Compound & Space group & Case & Method & Remark & Vacuum work function [eV] & lab value \\
\hline
NbSSe & - & substitutional Br impurity at the Se site (BrSe) in a sheet, 14.3% Br substitution & GGA-PBEsol & doubtful & 5.85 & - \\
AuCuSn$_{2}$ & - & (10-10) film, ~8 Å thick, outermost Sn replaced by In & GGA-PBE & - & 3.91 & - \\
β-tin(110) surface & I4$_{1}$/amd & slab thickness = 4.1 Å & LDA & - & 4.70 & Sn (I41/amd): work function 4.35 eV \\
Th2S3-type titanium sesquioxide(001) surface & Pnma & slab thickness = 8.1 Å & GGA-PBEsol & - & 3.47 & Ti2O3 (R-3c): work function 3.9 eV (single crystal, (10-12) face, UHV cleaved) \\